formula; symmetry; theory; permittivity at 633 nm (ε1); permittivity at 633 nm (ε2)
tetragonal NiIr4In5; P4/mmm; DFT (r2SCAN); -0.73; 13
RhPdPt6; P4/mmm; DFT (r2SCAN); -22; 25
CaIr2Ga5; Immm; DFT (r2SCAN); -1.7; 16
Y2Ir3AlSi4; P-4m2; DFT (r2SCAN); -4.2; 15
hexagonal TaRuGa; P-62m; DFT (r2SCAN); 25; 30
rhombohedral La2Pd17; R-3m; DFT (r2SCAN); -5.6; 20
monoclinic Er5S7; C2/m; DFT (r2SCAN); 4.2; 1.5
tetragonal Ni9GeAs2; P4/mmm; DFT (r2SCAN); -15; 26
Y2AuSi3; Fmmm; DFT (r2SCAN); 7.0; 23
monoclinic Sc2W2C3; C2/m; DFT (r2SCAN); 1.3; 15
tetragonal La2Pt3InGa4; P-4m2; DFT (r2SCAN); -3.4; 15
tetragonal Ta3Ge2; P4/mbm; DFT (r2SCAN); -0.83; 25
pašavaite (Pd3Pb2Te2); -; DFT (r2SCAN); 5.0; 18
rhombohedral SrLa2Ir; R-3m; DFT (r2SCAN); -5.5; 6.9
tetragonal MgAu5Bi; P4/mmm; DFT (r2SCAN); -19; 14
SrPd; P63/mmc; DFT (r2SCAN); 3.0; 5.6